* C13H12MnN8 (P-1, no. 2): r2SCAN+rVV10 shifted to the HSE06 gap calculated offset of the absorption onset above the band gap 0.09 eV, absorption threshold for vertical transitions at α = 10 μm⁻¹ 3.62 eV, absorption coefficient at 589 nm from direct transitions 0.045 per μm, limiting efficiency of a 0.5-micrometre-thick solar cell based on the direct absorption spectrum 10.7 %
* GaAuO2 (R-3m, no. 166): r2SCAN shifted to the HSE06 gap calculated offset of the absorption onset above the band gap 2.19 eV, absorption threshold for vertical transitions at α = 10 μm⁻¹ 3.27 eV, absorption coefficient at 589 nm from direct transitions 0.00 per μm, limiting efficiency of a 0.5-micrometre-thick solar cell based on the direct absorption spectrum 0.6 %
* PtRb2I2Cl4 (I4/mmm, no. 139): r2SCAN+rVV10 shifted to the HSE06 gap calculated offset of the absorption onset above the band gap 0.51 eV, absorption threshold for vertical transitions at α = 10 μm⁻¹ 2.46 eV, absorption coefficient at 589 nm from direct transitions 1.3 per μm, limiting efficiency of a 0.5-micrometre-thick solar cell based on the direct absorption spectrum 15.6 %
* VKRb2I6 (R-3, no. 148): r2SCAN+U+rVV10 shifted to the HSE06 gap calculated offset of the absorption onset above the band gap 0.05 eV, absorption threshold for vertical transitions at α = 10 μm⁻¹ 3.29 eV, absorption coefficient at 589 nm from direct transitions 2.9 per μm, limiting efficiency of a 0.5-micrometre-thick solar cell based on the direct absorption spectrum 20.7 %
* Na3Ba2NpS6 (C2/m): r2SCAN+rVV10 shifted to the HSE06 gap calculated offset of the absorption onset above the band gap 0.38 eV, absorption threshold for vertical transitions at α = 10 μm⁻¹ 2.69 eV, absorption coefficient at 589 nm from direct transitions 0.23 per μm, limiting efficiency of a 0.5-micrometre-thick solar cell based on the direct absorption spectrum 16.4 %
* MgFe3Cr2V(PO4)6 (P1): r2SCAN+U shifted to the HSE06 gap calculated offset of the absorption onset above the band gap 0.07 eV, absorption threshold for vertical transitions at α = 10 μm⁻¹ 1.78 eV, absorption coefficient at 589 nm from direct transitions 0.31 per μm, limiting efficiency of a 0.5-micrometre-thick solar cell based on the direct absorption spectrum 22.7 %
* TlCs2As (Amm2, no. 38): r2SCAN+rVV10 shifted to the HSE06 gap calculated offset of the absorption onset above the band gap 0.02 eV, absorption threshold for vertical transitions at α = 10 μm⁻¹ 1.40 eV, absorption coefficient at 589 nm from direct transitions 21 per μm, limiting efficiency of a 0.5-micrometre-thick solar cell based on the direct absorption spectrum 22.4 %
* CdTl2Se4 (I-4, no. 82): r2SCAN+rVV10 shifted to the HSE06 gap calculated offset of the absorption onset above the band gap 0.04 eV, absorption threshold for vertical transitions at α = 10 μm⁻¹ 2.05 eV, absorption coefficient at 589 nm from direct transitions 11 per μm, limiting efficiency of a 0.5-micrometre-thick solar cell based on the direct absorption spectrum 28.5 %
* RbNdSe4 (P4/nbm): r2SCAN+rVV10 shifted to the HSE06 gap (remark: 4f levels left out) calculated offset of the absorption onset above the band gap 0.96 eV, absorption threshold for vertical transitions at α = 10 μm⁻¹ 2.74 eV, absorption coefficient at 589 nm from direct transitions 0.00 per μm, limiting efficiency of a 0.5-micrometre-thick solar cell based on the direct absorption spectrum 8.4 %
* Cs3LiPu2Se6 (C2/m): r2SCAN+rVV10 shifted to the HSE06 gap calculated offset of the absorption onset above the band gap 0.18 eV, absorption threshold for vertical transitions at α = 10 μm⁻¹ 1.43 eV, absorption coefficient at 589 nm from direct transitions 22 per μm, limiting efficiency of a 0.5-micrometre-thick solar cell based on the direct absorption spectrum 28.5 %
* KCuUTe3 (Cmcm): r2SCAN+rVV10 shifted to the HSE06 gap calculated offset of the absorption onset above the band gap 0.42 eV, absorption threshold for vertical transitions at α = 10 μm⁻¹ 2.12 eV, limiting efficiency of a 0.5-micrometre-thick solar cell based on the direct absorption spectrum 17.8 %
* UFr4S5 (I4, no. 79): r2SCAN shifted to the HSE06 gap + spin-orbit coupling calculated offset of the absorption onset above the band gap 0.10 eV, absorption threshold for vertical transitions at α = 10 μm⁻¹ 2.78 eV, absorption coefficient at 589 nm from direct transitions 3.3 per μm, limiting efficiency of a 0.5-micrometre-thick solar cell based on the direct absorption spectrum 17.7 %
* Pm2LiRbSe4 (Cmcm, no. 63): r2SCAN+rVV10 shifted to the HSE06 gap (remark: 4f levels left out) calculated offset of the absorption onset above the band gap 0.45 eV, absorption threshold for vertical transitions at α = 10 μm⁻¹ 3.14 eV, absorption coefficient at 589 nm from direct transitions 0.00 per μm, limiting efficiency of a 0.5-micrometre-thick solar cell based on the direct absorption spectrum 8.7 %
* PtFr2Po2 (Immm, no. 71): r2SCAN shifted to the HSE06 gap + spin-orbit coupling calculated offset of the absorption onset above the band gap 0.41 eV, absorption threshold for vertical transitions at α = 10 μm⁻¹ 1.70 eV, absorption coefficient at 589 nm from direct transitions 19 per μm, limiting efficiency of a 0.5-micrometre-thick solar cell based on the direct absorption spectrum 20.7 %
* HfBi2S5 (Cmcm, no. 63): r2SCAN shifted to the HSE06 gap + spin-orbit coupling calculated offset of the absorption onset above the band gap 0.04 eV, absorption threshold for vertical transitions at α = 10 μm⁻¹ 1.86 eV, absorption coefficient at 589 nm from direct transitions 19 per μm, limiting efficiency of a 0.5-micrometre-thick solar cell based on the direct absorption spectrum 29.8 %
* wurtzite cadmium telluride: r2SCAN+rVV10 shifted to the HSE06 gap calculated offset of the absorption onset above the band gap 0.06 eV, absorption threshold for vertical transitions at α = 10 μm⁻¹ 3.04 eV, absorption coefficient at 589 nm from direct transitions 4.4 per μm, limiting efficiency of a 0.5-micrometre-thick solar cell based on the direct absorption spectrum 28.0 %
* molybdenum pentafluoride (C2/c, no. 15): r2SCAN+U+rVV10 shifted to the HSE06 gap calculated offset of the absorption onset above the band gap 0.15 eV, absorption threshold for vertical transitions at α = 10 μm⁻¹ 5.02 eV, absorption coefficient at 589 nm from direct transitions 1.3 per μm, limiting efficiency of a 0.5-micrometre-thick solar cell based on the direct absorption spectrum 11.4 %
* URb2CsF6 (R3, no. 146): r2SCAN+U shifted to the HSE06 gap calculated offset of the absorption onset above the band gap 1.69 eV, absorption threshold for vertical transitions at α = 10 μm⁻¹ 3.76 eV, absorption coefficient at 589 nm from direct transitions 0.32 per μm, limiting efficiency of a 0.5-micrometre-thick solar cell based on the direct absorption spectrum 8.4 %
* AuCuRb2O4 (Amm2, no. 38): r2SCAN shifted to the HSE06 gap calculated offset of the absorption onset above the band gap 0.64 eV, absorption threshold for vertical transitions at α = 10 μm⁻¹ 3.55 eV, absorption coefficient at 589 nm from direct transitions 0.00 per μm, limiting efficiency of a 0.5-micrometre-thick solar cell based on the direct absorption spectrum 2.6 %
* Bi2Sr2O2Se3 (C2/m, no. 12): r2SCAN shifted to the HSE06 gap calculated offset of the absorption onset above the band gap 0.13 eV, absorption threshold for vertical transitions at α = 10 μm⁻¹ 2.52 eV, absorption coefficient at 589 nm from direct transitions 2.6 per μm, limiting efficiency of a 0.5-micrometre-thick solar cell based on the direct absorption spectrum 23.7 %
* FeGeO3 clinopyroxene (C2/c): r2SCAN+U shifted to the HSE06 gap calculated offset of the absorption onset above the band gap 1.65 eV, absorption threshold for vertical transitions at α = 10 μm⁻¹ 4.82 eV, absorption coefficient at 589 nm from direct transitions 0.025 per μm, limiting efficiency of a 0.5-micrometre-thick solar cell based on the direct absorption spectrum 4.1 %
* AuPdAgF6 (P42nm, no. 102): r2SCAN shifted to the HSE06 gap calculated offset of the absorption onset above the band gap 0.05 eV, absorption threshold for vertical transitions at α = 10 μm⁻¹ 1.49 eV, absorption coefficient at 589 nm from direct transitions 68 per μm, limiting efficiency of a 0.5-micrometre-thick solar cell based on the direct absorption spectrum 31.7 %
* PbBr3 (C2/m, no. 12): r2SCAN+rVV10 shifted to the HSE06 gap calculated offset of the absorption onset above the band gap 0.09 eV, absorption threshold for vertical transitions at α = 10 μm⁻¹ 2.73 eV, absorption coefficient at 589 nm from direct transitions 0.00 per μm, limiting efficiency of a 0.5-micrometre-thick solar cell based on the direct absorption spectrum 8.9 %
* HgK4As2 (R-3m, no. 166): r2SCAN+rVV10 shifted to the HSE06 gap calculated offset of the absorption onset above the band gap 0.66 eV, absorption threshold for vertical transitions at α = 10 μm⁻¹ 2.46 eV, absorption coefficient at 589 nm from direct transitions 1.1 per μm, limiting efficiency of a 0.5-micrometre-thick solar cell based on the direct absorption spectrum 16.8 %